Calculated properties

At the r2SCAN + T-matrix and Boltzmann transport level, the Pt_{Zn} defect in indium gallium zinc oxide (ZnInGaO4) (R3m, No. 160) (ordered structure, charge state +2, 2 unpaired electrons, phonon-carrier scattering neglected, defect concentration 1×10²⁰ cm⁻³, directionally averaged) (remark: this method missed its lab check on dopants that give free carriers; the defect's scattering is probably a little low; leaves out scattering by the defect's spin or reorientation; the real, disordered material conducts heat much less well) shows a LTC at 300 K with a 20 nm boundary MFP of 4.70 W m⁻¹ K⁻¹, a LTC at 300 K with a 100 nm boundary MFP of 7.31 W m⁻¹ K⁻¹ and a LTC at 300 K with a 1000 nm boundary MFP of 10.5 W m⁻¹ K⁻¹. At the PBEsol (partly with r2SCAN force constants) + T-matrix and Boltzmann transport level, the Bi_{C} defect in 4H-silicon carbide (4H phase, 1×10²⁰ cm⁻³ defects on C h sites, charge state +1, without free-carrier scattering, orientationally averaged) (remark: the same calculation in r2SCAN missed its lab check on dopants that give free carriers; the defect's scattering is probably a little low; from a small supercell, whose images affect the defect strongly) shows a LTC at 300 K with a 20 nm boundary MFP of 23.5 W m⁻¹ K⁻¹, a LTC at 300 K with a 100 nm boundary MFP of 48.6 W m⁻¹ K⁻¹ and a LTC at 300 K with a 1000 nm boundary MFP of 74.8 W m⁻¹ K⁻¹. According to HSE06 (partly with r2SCAN force constants) + T-matrix and Boltzmann transport, the Al_{Ga} defect in β-gallium oxide (Ga position with tetrahedral coordination, charge-neutral, orientation average) (remark: the same calculation in r2SCAN missed its lab check) has a lattice thermal conductivity at 300 K for a defect concentration of 1 × 10¹⁷ cm⁻³ of 16.2 W m⁻¹ K⁻¹, a lattice thermal conductivity κL (300 K, 1e18 defects/cm³) of 16.2 W m⁻¹ K⁻¹, a κL at 300 K with 1 × 10¹⁹ defects/cm³ of 16.2 W m⁻¹ K⁻¹, a lattice contribution to the thermal conductivity at 300 K with 1 × 10²⁰ defects per cm³ of 15.7 W m⁻¹ K⁻¹ and a phonon thermal conductivity at 300 K and a defect density of 1 × 10²¹ cm⁻³ of 12.9 W m⁻¹ K⁻¹. At the HSE06 (partly with r2SCAN force constants) + T-matrix and Boltzmann transport level, the N_{O} defect in bixbyite indium oxide (Ia-3, No. 206) (charge state q = 0, spin S = 1/2) (remark: the same calculation in r2SCAN missed its lab check; leaves out scattering by the defect's spin or reorientation) shows a lattice thermal conductivity at 300 K for a defect concentration of 1 × 10¹⁷ cm⁻³ of 12.8 W m⁻¹ K⁻¹, a lattice thermal conductivity κL (300 K, 1e18 defects/cm³) of 12.7 W m⁻¹ K⁻¹, a κL at 300 K with 1 × 10¹⁹ defects/cm³ of 12.7 W m⁻¹ K⁻¹, a lattice contribution to the thermal conductivity at 300 K with 1 × 10²⁰ defects per cm³ of 12.1 W m⁻¹ K⁻¹ and a phonon thermal conductivity at 300 K and a defect density of 1 × 10²¹ cm⁻³ of 9.41 W m⁻¹ K⁻¹. At the r2SCAN + T-matrix and Boltzmann transport level, the C_{N} defect in wurtzite aluminum nitride (defect charge -1, concentration 1e20 cm⁻³, carrier-phonon scattering not included) (remark: this method missed its lab check on dopants that give free carriers; the defect's scattering is probably a little low; the change in the bonds probably reaches beyond the atoms calculated) shows a κL (⊥ c, 300 K) of 314 W m⁻¹ K⁻¹ and a κph(300 K) along c of 282 W m⁻¹ K⁻¹. At the r2SCAN + T-matrix and Boltzmann transport level, the germanium monovacancy (V_Ge) in rutile germanium dioxide (charge state -4, free-carrier scattering neglected, directionally averaged) (remark: this method missed its lab check on dopants that give free carriers; the defect's scattering is probably a little low; the change in the bonds probably reaches beyond the atoms calculated; a lower structure may have been missed; this charge state may not be the stable one) shows a lattice thermal conductivity at 300 K for a defect concentration of 1 × 10¹⁷ cm⁻³ of 53.5 W m⁻¹ K⁻¹, a lattice thermal conductivity κL (300 K, 1e18 defects/cm³) of 53.1 W m⁻¹ K⁻¹, a κL at 300 K with 1 × 10¹⁹ defects/cm³ of 49.9 W m⁻¹ K⁻¹, a lattice contribution to the thermal conductivity at 300 K with 1 × 10²⁰ defects per cm³ of 34.7 W m⁻¹ K⁻¹ and a phonon thermal conductivity at 300 K and a defect density of 1 × 10²¹ cm⁻³ of 14.4 W m⁻¹ K⁻¹. According to r2SCAN + T-matrix and Boltzmann transport, the H_{i} defect in diamond-cubic germanium (defect charge +1, concentration 1e20 cm⁻³, carrier-phonon scattering not included) (remark: this method missed its lab check on dopants that give free carriers; rough, as an atom is too loosely held to be harmonic) has a lattice thermal conductivity κL at 300 K with the defect modeled as a massless force-constant perturbation of 52.4 W m⁻¹ K⁻¹. At the r2SCAN + T-matrix and Boltzmann transport level, the Ge_{Ga} defect in zincblende gallium arsenide (defect charge +1, concentration 1e20 cm⁻³, carrier-phonon scattering not included) (remark: this method missed its lab check on dopants that give free carriers; the defect's scattering is probably a little low) shows a lattice thermal conductivity at 300 K with defect scattering from force-constant changes only of 40.0 W m⁻¹ K⁻¹. At the HSE06 (partly with r2SCAN force constants) + T-matrix and Boltzmann transport level, interstitial H in zinc-blende BP (F-43m) (charge -1, no free-carrier scattering, 1e20 defects/cm³) (remark: the same calculation in r2SCAN missed its lab check on dopants that give free carriers; from a small supercell, whose images affect the defect strongly) shows a lattice thermal conductivity κL at 300 K with the defect modeled as a massless force-constant perturbation of 325 W m⁻¹ K⁻¹. At the HSE06 (partly with r2SCAN force constants) + Boltzmann transport (3- and 4-phonon scattering) level, zinc-blende CdTe (F-43m) (remark: well above measurements, though those samples conduct poorly) shows a lattice thermal conductivity at 300 K without isotope scattering of 6.75 W m⁻¹ K⁻¹. At the r2SCAN + T-matrix and Boltzmann transport level, the H_{i} defect in alpha-alumina (R-3c, No. 167) (-1 charge state, 1 × 10²⁰ defects per cm³, excluding scattering by free carriers, isotropic average) (remark: this method missed its lab check on dopants that give free carriers; the defect's scattering is probably a little low) shows a LTC at 300 K with a 20 nm boundary MFP of 11.6 W m⁻¹ K⁻¹, a LTC at 300 K with a 100 nm boundary MFP of 18.9 W m⁻¹ K⁻¹ and a LTC at 300 K with a 1000 nm boundary MFP of 28.2 W m⁻¹ K⁻¹. According to HSE06 (partly with r2SCAN force constants) + T-matrix and Boltzmann transport, the C_{Si} defect in beta-silicon nitride (P63/m, No. 176) (uncharged defects, mean over crystal directions) (remark: the same calculation in r2SCAN missed its lab check; this method makes the pure crystal's conductivity far too high) has a lattice thermal conductivity at 300 K for a defect concentration of 1 × 10¹⁷ cm⁻³ of 204 W m⁻¹ K⁻¹, a lattice thermal conductivity κL (300 K, 1e18 defects/cm³) of 203 W m⁻¹ K⁻¹, a κL at 300 K with 1 × 10¹⁹ defects/cm³ of 197 W m⁻¹ K⁻¹, a lattice contribution to the thermal conductivity at 300 K with 1 × 10²⁰ defects per cm³ of 156 W m⁻¹ K⁻¹ and a phonon thermal conductivity at 300 K and a defect density of 1 × 10²¹ cm⁻³ of 79.6 W m⁻¹ K⁻¹. According to r2SCAN + T-matrix and Boltzmann transport, the magnesium monovacancy (V_Mg) in magnesium oxide (MgO) (Fm-3m, No. 225) (defect charge -2, carrier-phonon scattering not included) (remark: this method missed its lab check on dopants that give free carriers; the defect's scattering is probably a little low; the change in the bonds probably reaches beyond the atoms calculated; a lower structure may have been missed; this charge state may not be the stable one) has a lattice thermal conductivity at 300 K for a defect concentration of 1 × 10¹⁷ cm⁻³ of 53.8 W m⁻¹ K⁻¹, a lattice thermal conductivity κL (300 K, 1e18 defects/cm³) of 53.6 W m⁻¹ K⁻¹, a κL at 300 K with 1 × 10¹⁹ defects/cm³ of 52.0 W m⁻¹ K⁻¹, a lattice contribution to the thermal conductivity at 300 K with 1 × 10²⁰ defects per cm³ of 41.9 W m⁻¹ K⁻¹ and a phonon thermal conductivity at 300 K and a defect density of 1 × 10²¹ cm⁻³ of 22.0 W m⁻¹ K⁻¹. According to HSE06 (partly with r2SCAN force constants) + T-matrix and Boltzmann transport, the Se_{N} defect in hexagonal gallium nitride (+1 charge state, 1 × 10²⁰ defects per cm³, excluding scattering by free carriers, isotropic average) (remark: the same calculation in r2SCAN missed its lab check on dopants that give free carriers) has a phonon thermal conductivity at 300 K with the defect's mass mismatch but unchanged force constants of 166 W m⁻¹ K⁻¹. According to HSE06 (partly with r2SCAN force constants) + T-matrix and Boltzmann transport, the Co_{C} defect in diamond (carbon) (defect charge +1, carrier-phonon scattering not included) (remark: the same calculation in r2SCAN missed its lab check on dopants that give free carriers; from a small supercell, whose images affect the defect strongly) has a lattice thermal conductivity at 300 K for a defect concentration of 1 × 10¹⁷ cm⁻³ of 2590 W m⁻¹ K⁻¹, a lattice thermal conductivity κL (300 K, 1e18 defects/cm³) of 2430 W m⁻¹ K⁻¹, a κL at 300 K with 1 × 10¹⁹ defects/cm³ of 1760 W m⁻¹ K⁻¹ and a lattice contribution to the thermal conductivity at 300 K with 1 × 10²⁰ defects per cm³ of 692 W m⁻¹ K⁻¹. According to PBEsol (partly with r2SCAN force constants) + T-matrix and Boltzmann transport, the Ag_{Si} defect in diamond cubic silicon (defect charge +1, carrier-phonon scattering not included) (remark: the same calculation in r2SCAN missed its lab check on dopants that give free carriers; may not be converged in the phonon mesh; rough, as it's largely extrapolated to long waves; rough, as its electronic state depends on the k-points; the force constants are rough; sensitive to a small gap between the defect's levels) has a phonon thermal conductivity at 300 K and a defect density of 1 × 10²¹ cm⁻³ of 10.2 W m⁻¹ K⁻¹.